Calculated properties

Task: estimate the r²SCAN with HSE06 band edges + a polaron self-interaction correction result for yttrium replacing aluminum (YAl) in normal spinel MgAl$_{2}$O$_{4}$ (in the growth that favours it most, with chemical potentials relative to the elements of -1.54 eV for Y and -0.12 eV for Al) (remark: not converged with the cell's size; not checked against measurements).
Answer: ΔE$_{f}$(q = +1) with the Fermi energy at the VBM 1.42 eV

Task: estimate the optB88-vdW//rev-vdW-DF2 result for HCOOH(ads) → HCO(ads) + OH(ads) on Cp-precovered Ru(0001) (1.3 (Cp) per nm²) (1.59 nm² cell) (remark: the same calculation in rev-vdW-DF2 missed its lab check on clean surfaces' barriers; the clean surface's cell may differ in width).
Answer: difference in gas-referenced transition-state energy between the covered and clean surfaces (covered − clean) -0.06 eV

Task: estimate the HSE06 ΔSCF on r²SCAN+rVV10 geometries result for a surface Al atom (bonded to 3 O, and to Cl of the adsorbate; 0.1 Å below the adsorbate-free surface's top heavy atom) beside reacted BCl3 (split into BCl2 (on Al and O) and Cl (on Al)) on bare amorphous Al$_{2}$O$_{3}$ substrate (coverage 0.90 per nm²) (remark: its lab check passed, but had no case like this; one small patch, and a learned potential made the glass; other products may be lower).
Answer: Al 2p3/2 core-level shift with respect to the substrate line 0.69 eV

Q: What does PBEsol give for a single W adatom on one pseudomorphic layer of Ru grown on Pt(111) (remark: the same calculation in r2SCAN+rVV10 missed its lab check on metal adatoms; the added element's arrangement is assumed; one such structure, met by chance)?
A: The adsorption energy from the free atom, once it has entered or rearranged the surface is -9.406 eV.

Task: estimate the rev-vdW-DF2 result for the band of the O-H stretch of hydrogen-bonded OH bonded to Si (the 3rd highest in wavenumber of 3 such; one mode per cell) at the reacting site after the step O-H* + SiMe3(OMe) → O-SiMe2(OMe)* + CH4 on amorphous SiO$_{2}$ surface with 4.1 OH groups per nm² (1.5 nm² cell) (remark: one small patch, and a learned potential made the glass; the product may have lower forms).
Answer: mean internuclear distance r of the bonds taking part in the stretch 1.005 Å

Q: What does HISS give for interstitial oxygen close to the interface of a HfO$_{2}$/SiO$_{2}$ bilayer on (001)-oriented Si$_{0.5}$Ge$_{0.5}$ biaxially strained to the Si lattice constant (0.8 Å into the amorphous SiO2 from interface 1, the upper (001) face of Si0.5Ge0.5 against SiO2, bonded to 2 Si at charge 0, bonded to 2 Si at charge -2) (remark: one site in one model; one charge is only metastable; includes a wider rearrangement of the stack; its rebonding leaves an atom further out short of a bond; not converged with the cell's size; its depth differs with its charge; the same calculation in HSE06 missed its lab check)?
A: The energy of the -1/-2 transition level relative to the valence-band edge of Si$_{0.5}$Ge$_{0.5}$ is 1.12 eV.

Q: What does HSE06 give for a pair made of yttrium replacing hafnium and tungsten replacing hafnium (YHf–WHf) in monoclinic HfO$_{2}$ (in its lowest form at each charge) (remark: the supercell may bias an open shell's anisotropy; not checked against measurements)?
A: The ΔE$_{f}$ (q = 0) at a hydrostatic volume change ΔV/V$_{0}$ = -1.5% is 37 meV, the ΔE$_{f}$ (q = 0) at a hydrostatic volume change ΔV/V$_{0}$ = +1.5% is -39 meV, the strain-induced shift in formation energy under -2% in-plane biaxial strain on (001), charge state q = 0 is 35 meV, the strain-induced shift in formation energy under +2% in-plane biaxial strain on (001), charge state q = 0 is -73 meV, the ΔE^f (q = 0, σ ∥ [100], ε = -1%) is 13 meV and the ΔE^f (q = 0, σ ∥ [100], ε = +1%) is -15 meV.

Q: What does LAK on r²SCAN geometries give for an O atom (bonded to 1 In and 3 Zn at 1.95 to 2.28 Å) in a-InZnO (In:Zn = 1:2) (defect-free, quenched sample 3) (remark: such values missed their lab check; a learned potential made the glass)?
A: The ¹⁷O QCC (C_Q) is 3.37 MHz.

Q: What does TASK on r²SCAN geometries give for InAlP$_{2}$ in space group P-4m2 doped to 3.4×10²⁰ cm⁻³ with Ge on the P sublattice (1.56% of sites) (ordered alloy, periodic array of neutral dopants, at the undoped r2SCAN lattice, no spin-orbit coupling) (remark: not checked against measurements; one dopant per cell can't show mixed charge states)?
A: The number of free carriers per dopant atom in the host bands is 0.00.

Task: estimate the LAK ΔSCF on r²SCAN geometries result for a Zn atom (with a share of the trapped electrons; neighbours O at 2.01, 2.02 and 2.03 Å; nearest metal Zn at 2.56 Å; 1.86 Å from the defect) at an O vacancy with one H 3.7 Å away (charge -1; as H on metal; the missing O was bonded to 1 In and 2 Zn; the metals nearest to the vacant site are In at 1.7 Å, Zn at 1.8 Å, Zn at 1.9 Å, Zn at 2.5 Å and Zn at 3.2 Å) in low-density a-InGaZnO$_{4}$ model with ρ = 5.24 g·cm⁻³ (remark: not checked against measurements; a learned potential made the glass; metals trap two of the electrons, and in HSE06 such forms are almost never as stable as charge +1; without the cell's charged background, about 0.2 eV higher per unit of positive charge).
Answer: Zn 2p XPS binding energy shift vs. the mean over Zn atoms in the defect-free film 0.12 eV

Q: What does transition-state theory on HSE06-D3(BJ)//r²SCAN+rVV10 give for the etch step (*N)2SiF2 + FNO(g) → (*N)SiF3 + *N(NO) (FNO breaking the Si-N back bond; once the site has reacted with 1 HF; the site also has a dative bond to *NH2) on (0001)-oriented β-Si$_{3}$N$_{4}$ capped with F and NH at respective areal densities of 6.0 and 6.0 per nm² (1.50 nm² cell) (remark: r2SCAN+rVV10 missed its lab check on barriers; a lower path may exist)?
A: The log10 of the elementary-step rate per free surface site in s⁻¹ from the gas at p = 1 Torr and T = 25 °C is -6.9, the log10 of the elementary-step rate per free surface site in s⁻¹ from the gas at p = 1 Torr and T = 250 °C is -3.6, the log10 of the elementary-step rate per free surface site in s⁻¹ from the gas at p = 1 Torr and T = 600 °C is -1.7, the log base 10 of the per-second reaction rate constant of the adsorbed species at 25 °C is 0.2 and the log base 10 of the per-second reaction rate constant of the adsorbed species at 250 °C is 4.6.

Q: What does HSE06 give for B on Si's site with added H near the interface of pseudomorphic Si0.75Ge0.25 on Si(001) (7.6 Å into the Si0.75Ge0.25 from interface 1) (remark: one site in one model; not checked against measurements)?
A: The ΔE(passivation) with H$_{2}$ molecules as the source or sink of atoms, for ε$_{F}$ at midgap in Si$_{0.75}$Ge$_{0.25}$ (negative values exothermic) is 0.70 eV.

Task: estimate the PBEsol ΔSCF on r²SCAN+rVV10 geometries result for an N atom (bonded to 2 C and Zr) of intact adsorbed ZrCp(NMe2)3 on bare W(110) (coverage 0.88 per nm²) (remark: its lab check passed, but had no case like this; partly dissociated, with a bond stretched by over 18%; the hole is probably overscreened in this small cell; a charge-transfer final state, so the main line may lie higher).
Answer: E$_{B}$(N 1s) (E$_{F}$ = 0, calibrated to one experimental line) 398.18 eV

Q: What does ωB97M-V/SMD//B3LYP-D4 give for the combined attack of HF and H$_{3}$O⁺ on a Si(GeH$_{3}$)$_{3}$-GeH$_{3}$ cluster representing SiGe with Si–Ge bond rupture in aqueous medium (3 further explicit waters, etchant at 1 mol/L, its parts already together, direct path with no adduct) (remark: this method missed its lab check)?
A: The G$_{rel}$ of the reactant complex (RC) at 25 °C, with the infinitely separated reactants set to zero is 30.1 kJ mol⁻¹, the ΔG‡ relative to separated reactants (Si–F forming, Si–Ge breaking, 3 H transfers, 25 °C) is 143.3 kJ mol⁻¹ and the Gibbs free energy of the product complex relative to the separated reactants at 25 °C is -23.8 kJ mol⁻¹.

Task: estimate the r²SCAN result for a C dangling bond (backed by three Si, a C adatom over a second-layer C) with added F near the interface of nitrided SiO2 on the polar faces of 4H-SiC (0.4 Å into the amorphous SiO2 from interface 1, the Si face, (0001), of 4H-SiC against nitrided SiO2) (remark: one site in one model; one charge is only metastable; a lower structure may be missing; the same calculation in HSE06 missed its lab check).
Answer: +2/0 trap level above the valence band edge of 4H-SiC -0.50 eV and +1/0 trap level above the valence band edge of 4H-SiC -1.73 eV

Task: estimate the PBEsol on rescaled r²SCAN geometries result for a free-standing (10$\bar{1}$1) nanofilm (thickness 0.43 nm) of hexagonal TaSi$_{2}$ in P6$_{2}$22 (11 atomic layers, both faces Si-terminated and cut 0.67 Å above the next Si layer) (remark: functionals differ widely on its moments).
Answer: max. site magnetic moment 0.12 μ_B, minimum local magnetic moment (negative if antiparallel to the largest) 0.00 μ_B and Σμ_i over all atoms in the 11-atom cell 0.22 μ_B

Q: What does r²SCAN give for Cu substituting for Si at the coincidence interface of B20 CoSi(001) with Ti-terminated TiN(111) (substituting for Si 1.6 Å from the interface plane, one solute atom per 1.15 nm², matched at 6:15 surface cells, rotated by 0°, TiN strained by 1.5% and -2.4%) (remark: not checked against measurements; an idealized interface, with no sites tried inside the TiN; r2SCAN probably overstates its magnetism; the host has moments that may be an artifact; the interface was relaxed in a higher electronic state)?
A: The E$_{seg}$ vs. substitutional solute in bulk CoSi (E$_{seg}$ < 0: segregation favored) is -0.56 eV.

Task: estimate the r²SCAN result for a pair made of a nickel interstitial and substitutional gallium ($\mathrm{Ni_{i}}$–$\mathrm{Ga_{Si}}$) in c-Si (net spin 1 μB at charge 0 and 0 μB at charge -1) (remark: such values missed their lab check).
Answer: emission bandwidth at 0 K for electron capture by a center of charge 0 0.08 eV and emission FWHM at 0 K for hole capture in charge state -1 0.07 eV

Q: What does rev-vdW-DF2 give for the elementary step HCOOH* → CHOH* + O* on Cl-covered Mo(321) with 7.2 preadsorbed Cl atoms per nm² (1.11 nm² cell) (remark: the layer rearranges into a higher form than its reference, and a lower one may exist)?
A: The O-C separation at the saddle point for the dissociating bond is 1.86 Å, the magnitude of the TS imaginary frequency with the slab atoms held fixed is 422 cm^-1, the q$_{Bader}$(ads) at the TS is -1.14 e and the zero-point energy contribution to the forward activation barrier is -0.04 eV.

Task: estimate the r²SCAN result for a pair made of zirconium replacing yttrium and zirconium replacing yttrium (ZrY–ZrY) in cubic Y$_{2}$O$_{3}$ (charge 0, on the Y site with 6 O at 2.25 to 2.33 Å).
Answer: atoms-in-molecules (AIM) charge of one oxygen atom 3.7 Å from the defect's center -1.46 e, atoms-in-molecules (AIM) charge of one oxygen atom 3.9 Å from the defect's center -1.45 e, average partial charge from Bader analysis of 2 yttrium atoms 4.0 Å away from the defect center 2.20 e and atoms-in-molecules (AIM) charge of one oxygen atom 4.4 Å from the defect's center -1.45 e

Q: What does r²SCAN give for niobium replacing indium (NbIn) in zincblende InAs (charge +1, 1 unpaired electron) (remark: the host's gap nearly or wholly closes in this functional; sensitive to a small gap between the defect's levels)?
A: The on-site IFC of Nb (softest axis) is 12.5 eV/Å², the on-site force constant of Nb along the intermediate principal axis is 12.5 eV/Å² and the on-site force constant of Nb along the stiffest direction is 14.1 eV/Å².

Task: estimate the r²SCAN ΔSCF result for Ag on Zn's site next to interstitial Li in wurtzite ZnO in P63mc (charge 0, atom: O with 3 Zn at 1.92 to 1.94 Å and 1 Ag at 2.16 Å, 2.2 Å from the defect) (remark: such values missed their lab check).
Answer: binding-energy shift of the O 1s photoemission peak from its position in the defect-free material -0.56 eV, initial-state contribution to the O 1s core-level shift relative to the perfect crystal -0.41 eV and screening contribution to the O 1s binding-energy shift with respect to the pristine crystal -0.15 eV

Task: estimate the PBEsol on rescaled r²SCAN geometries result for $\mathrm{B_{i}}$ migration in hexagonal Ti$_{2}$AlN in P6$_{3}$/mmc (remark: not checked against measurements).
Answer: activation energy for migration in the (001) plane neglecting zero-point energy 1.08 eV and diffusion barrier in the (001) plane with r2SCAN zero-point correction 1.07 eV

Q: What does RPBE//rev-vdW-DF2 give for CoH(PF$_{3}$)$_{2}$* dissociation into CoH(PF$_{3}$)* and PF$_{3}$* on the Co/Si-terminated CoSi$_{2}$(110) surface (remark: this method puts whole depositions too far uphill)?
A: The ΔE$_{rxn}$ (species adsorbed separately) is -0.82 eV.

Q: What does DD-PBE0 on HSE06 geometries give for a pair made of zinc replacing gallium and zinc replacing gallium (ZnGa–ZnGa) in beta-Ga$_{2}$O$_{3}$ (charge -1, spin 1/2, on the Ga site with 4 O at a mean 1.84 Å and the Ga site with 4 O at a mean 1.84 Å, about Cs symmetry, nucleus: Ga with 4 O at 1.83 to 1.86 Å, 3.28 Å from the atom with the most spin, mean of 2 alike) (remark: the isotropic part lacks core polarization)?
A: The Fermi contact term for ⁶⁹Ga is -11.3 MHz and the axial hyperfine coupling constant b of ⁶⁹Ga (with A∥ = a + 2b) is 0.48 MHz.

Task: estimate the binary-encounter-Bethe (BEB) theory on G0W0 levels//ωB97X-D3(BJ) result for gaseous CuCp(OH) (name: (cyclopentadienyl)(hydroxo)copper) (remark: not checked against measurements).
Answer: rate coefficient for ionization by electron impact (Maxwell–Boltzmann distribution, k_BT_e = 2 eV) 4.9e-16 m³/s, rate coefficient for ionization by electron impact (Maxwell–Boltzmann distribution, k_BT_e = 3 eV) 3.5e-15 m³/s, rate coefficient for ionization by electron impact (Maxwell–Boltzmann distribution, k_BT_e = 5 eV) 2.1e-14 m³/s and rate coefficient for ionization by electron impact (Maxwell–Boltzmann distribution, k_BT_e = 10 eV) 1.1e-13 m³/s

Task: estimate the r²SCAN ΔSCF on r²SCAN+rVV10 geometries result for a C atom (in C6H18N3Si; bonded to 3 H and N; 3.9 Å above the adsorbate-free surface's top heavy atom) of reacted SiH(NMe2)3 (split into C6H18N3Si (on Ta) and H (on Ta)) on bare Ta(110) (coverage 0.81 per nm²) (remark: not checked against measurements; other products may be lower).
Answer: C 1s CLS (ref.: C bonded to 3 H and N in SiH(NMe2)3 gas, WF of adsorbate-free surface added) -0.55 eV, initial-state part of the C 1s shift (relative to C bonded to 3 H and N in gaseous SiH(NMe2)3, after adding the adsorbate-free surface's work function) 1.20 eV and final-state (screening) part of the C 1s shift (relative to C bonded to 3 H and N in gaseous SiH(NMe2)3, after adding the adsorbate-free surface's work function) -1.75 eV

Task: estimate the r²SCAN with half a core hole result for an O atom (of a hydroxyl; neighbours Zn at 2.01 Å (which has 4 O), In at 2.17 Å (5 O); H at 0.968 Å; 0.97 Å from the defect) at interstitial H (charge +1; as a hydroxyl; nearest metals Zn at 2.4 Å, In at 2.7 Å, In at 2.8 Å, In at 3.0 Å and In at 3.5 Å) in a-InZnO (In:Zn = 5:1) (1 eV broadening, energy scale calibrated to ZnO's measured peak) (remark: such values missed their lab check; a learned potential made the glass).
Answer: O K-edge XANES onset energy at σ = 0.25 Mb 533.10 eV, center of gravity of the O K-edge absorption from 528 to 548 eV 539.82 eV, E$_{peak}$ (O K-edge XAS, peak 1 of 2) 537.6 eV and O K-edge XAS peak position (peak 2 of 2) 542.0 eV

Task: estimate the RPBE result for ZrC in Fm-3m (in tension along [100], other stresses relaxed) (remark: past the first instability in r2SCAN).
Answer: true stress in tension at 25% strain 26.9 GPa

Task: estimate the LAK on r²SCAN geometries result for an O atom (bonded to 1 In and 2 Ga; 2.46 Å from the defect) at interstitial H (charge -1; as H on metal; nearest metals In at 1.7 Å, Ga at 2.4 Å, Ga at 2.9 Å, In at 2.9 Å and In at 3.2 Å) in non-crystalline In–Ga–Zn oxide with [In]:[Ga]:[Zn] = 3:1:1 (remark: such values missed their lab check; a learned potential made the glass; usually not the lowest form at this charge).
Answer: ¹⁷O QCC (C_Q) 5.35 MHz

Q: What does PBEsol give for a single Ta adatom on Rh(110) (remark: the same calculation in r2SCAN+rVV10 missed its lab check on metal adatoms; one such structure, met by chance)?
A: The adsorption energy from the free atom, once it has entered or rearranged the surface is -10.209 eV.

Q: What does PBEsol on r²SCAN geometries give for Ga migration by the vacancy mechanism in RuAl in Pm-3m (on Ru's site, paired with a vacancy of Ru) (remark: not checked against measurements; an upper bound; activation energies built on it missed their lab check)?
A: The migration energy for three-dimensional diffusion is 2.54 eV and the peak energy of the highest impurity–vacancy exchange step, measured from the most strongly bound impurity–vacancy pair is 2.22 eV.